Calculated properties

NiAlS2 in I212121; r2SCAN; total magnetic moment per atom 0.25 Bohr magnetons per atom
Na4WSe4S in P212121, orthorhombic, non-spin-polarized; r2SCAN; mean atomic volume 27.2 Å³ per atom